electron-impact ion-pair formation of Si⁺ and O⁻ from gas-phase SiO | ωB97M-V//ωB97X-D3(BJ) (remark: not checked against measurements) | thermodynamic threshold (T = 0 K): 14.68 eV
gas-phase dissociative electron attachment e⁻ + ZnH(OMe) → ZnH⁻ + OCH3 | CCSD(T)//ωB97X-D3(BJ) (remark: not checked against measurements) | thermodynamic threshold (T = 0 K): 3.03 eV
gas-phase dissociative electron attachment e⁻ + HfEt(NMe2)3 → Hf(NMe2)3 + C2H5⁻ | r²SCAN-D4//ωB97X-D3(BJ) (remark: not checked against measurements) | thermodynamic threshold (T = 0 K): 3.38 eV
gas-phase ion-pair formation e⁻ + TaCl5(SMe2) → TaCl5⁻ + Me2S⁺ + e⁻ | PBE0-D3(BJ)//ωB97X-D3(BJ) (remark: not checked against measurements) | thermodynamic threshold (T = 0 K): 6.92 eV
gas-phase dissociative electron attachment e⁻ + SiH3(nPr) → SiH2(nPr) + H⁻ | ωB97M-V//ωB97X-D3(BJ) (remark: not checked against measurements) | thermodynamic threshold (T = 0 K): 3.20 eV
gas-phase ion-pair formation e⁻ + BMe2(SiCl3) → BMe2⁺ + SiCl3⁻ + e⁻ | CCSD(T)//ωB97X-D3(BJ) (remark: not checked against measurements) | thermodynamic threshold (T = 0 K): 7.02 eV
gas-phase DEA reaction NbOBr + e⁻ → NbBr⁻ + O | ωB97M-V//ωB97X-D3(BJ) (remark: not checked against measurements; a ground state's spin is unsure) | thermodynamic threshold (T = 0 K): 6.30 eV
gas-phase dissociative ionization e⁻ + Zr(OiPr) → Zr + OiPr⁺ (rearranged) + 2 e⁻ | CCSD(T)//ωB97X-D3(BJ) (remark: not checked against measurements; an atom's spin-orbit lowering may be too small) | thermodynamic threshold (T = 0 K): 10.73 eV
dissociation of an isolated CH2 molecule into CH and H⁻ upon capture of a free electron | PBE0-D3(BJ)//ωB97X-D3(BJ) (remark: not checked against measurements) | thermodynamic threshold (T = 0 K): 3.92 eV
gas-phase dissociative electron attachment e⁻ + Zn(CH2SiMe3)Cl → Zn(CH2SiMe3) + Cl⁻ | B2GP-PLYP-D3(BJ)//ωB97X-D3(BJ) (remark: not checked against measurements) | thermodynamic threshold (T = 0 K): 1.10 eV
gas-phase ion-pair dissociation e⁻ + HOCH2CH2OH → HOCHCH2OH⁺ + H⁻ + e⁻, parent molecule: ethylene glycol | r²SCAN-D4//ωB97X-D3(BJ) (remark: not checked against measurements) | thermodynamic threshold (T = 0 K): 9.81 eV
gas-phase dissociative ionization e⁻ + PdCp(NH2) → PdCp + NH2⁺ + 2 e⁻ | B2GP-PLYP-D3(BJ)//ωB97X-D3(BJ) (remark: not checked against measurements; a structure keeps a stray imaginary mode) | thermodynamic threshold (T = 0 K): 13.53 eV